Calculated properties

| Crystal | Functional | Closest Cu separation at the diffusion saddle point (lowest-barrier hop) [Å] | Saddle-point height over the outermost atom of the clean surface, lowest-energy hopping path [Å] | Bader partial charge at the lowest-barrier hop's transition state [e] | Size of the adatom's Hirshfeld spin moment at the activated state of the easiest hop [Bohr magnetons] |
|---|---|---|---|---|---|
| a single Ta adatom on Cu(110) under 3% of biaxial compression | r²SCAN+rVV10 | 2.43 | 1.08 | 0.80 | 0.65 |